Formula & Space group & Case & Functional & Result \\
\hline
Al$_{2}$HfMg & P4/mmm, tetragonal & - & HSE06 & density of states within about 0.4 eV of the Fermi level 0.271 states/eV per atom \\
HgAg$_{2}$GeS$_{3}$Te (010) surface & Cm, monoclinic & 4.0 Å thick film & WC & calculated smallest direct gap 1.719 eV \\
L12 TiPt3 & Pm-3m & Bi substituting for Pt, 1 in 24 & r²SCAN & substitution energy 3.90 eV \\
IrTa$_{4}$ & I4/m, tetragonal & - & PET-MAD-S 1.6 (machine-learned potential) & elastic constant C44 67.05 GPa; Poisson's ratio (Hill average) 0.356; longitudinal speed of sound in a polycrystal 3.676 km/s; transverse speed of sound in a polycrystal 1.740 km/s; elastic Debye temperature 226.1 K \\